Simulation summary

formula	symmetry	method	remark	mixing energy relative to ScRh₃B₂ and ScNi₃B₂ in the P6/mmm structure [meV/atom]
ScNiRh₂B₂ (scandium nickel rhodium boride)	Cccm, no. 66	HSE06	doubtful: the cell and its end members may not have kept one structure	5.340
Sc₂Ni₃Rh₃B₄ (scandium nickel rhodium boride)	Cmmm, no. 65	HISS	doubtful: the cell and its end members may not have kept one structure	12.77
Sc₂Ni₅RhB₄ (scandium nickel rhodium boride)	Cmmm, no. 65	r2SCAN	doubtful: the cell and its end members may not have kept one structure	-3.135